compound & space group & theory & result \\
\hline
Na2SrTeI2 & Ibam & r2SCAN+rVV10 & magnetic moment 0.00 μB per atom \\
AlLaP2 & No. 62 & DD-r2SCANH with spin-orbit coupling & theoretical band gap 0.52 eV \\